Computed values

The molybdenum recoil atom in MoS2 (2H polytype, bonded to 6 S, 150-atom cell at 0 K, at r2SCAN+rVV10's lattice, kicked along [1 -0.71 -0.29 -0.73], 24° from pointing at a bonded neighbour, on a line that passes 1.0 Å from the S atom 2.2 Å ahead) was studied in r2SCAN molecular dynamics, where its largest single-atom E_kin excluding the struck atom, following a recoil of 6.91 eV equals 1.9 eV, its largest single-atom E_kin excluding the struck atom, following a recoil of 11.9 eV equals 3.7 eV, its largest single-atom E_kin excluding the struck atom, following a recoil of 17.2 eV equals 5.7 eV, its largest single-atom E_kin excluding the struck atom, following a recoil of 18.8 eV equals 6.3 eV and its largest single-atom E_kin excluding the struck atom, following a recoil of 20.6 eV equals 7.0 eV.
The oxygen recoil atom in InGaZnO4 (layered, Ga/Zn-ordered structure, axes b < a < c, bonded to 1 Ga and 3 In, 182-atom cell at 0 K, kicked along [-1 0.49 -0.37], 60° from pointing at a bonded neighbour, on a line that passes 0.8 Å from the Zn atom 3.7 Å ahead) was studied in r2SCAN molecular dynamics (remark: may be off, as a trajectory didn't conserve energy well), where its largest single-atom E_kin excluding the struck atom, following a recoil of 20.6 eV equals 5.2 eV.
A recoiling Al atom in Al2O3 (corundum structure, bonded to 6 O, 190-atom cell at 0 K, kicked about 3° off [000-1], 61° from pointing at a bonded neighbour, on a line that passes 0.2 Å from the Al atom 3.8 Å ahead) was studied in r2SCAN molecular dynamics, where its largest single-atom E_kin excluding the struck atom, following a recoil of 35.7 eV equals 11.5 eV, its largest single-atom E_kin excluding the struck atom, following a recoil of 42.8 eV equals 17.2 eV, its largest single-atom E_kin excluding the struck atom, following a recoil of 51.4 eV equals 24.7 eV, its largest single-atom E_kin excluding the struck atom, following a recoil of 56.3 eV equals 29.0 eV and its largest single-atom E_kin excluding the struck atom, following a recoil of 61.6 eV equals 33.7 eV.